Compound  Case  Method  Remark  Baseline mean ICOHP per surviving O–Ta back bond, prior to modification, surface O that goes on to bond 1 added H [eV]  Average O-Ta back-bond ICOHP after surface modification (unbroken bonds, surface O with 1 added H) [eV]
rearranged configuration of a-Ta₂O₅ with surface OH after HCl adsorption at 3.1 molecules/nm²  lateral cell area of 1.27 nm²  r²SCAN+rVV10  from a provisional projection; one patch of a glass that a learned potential made; the starting surface has a lower form  -6.59  -4.25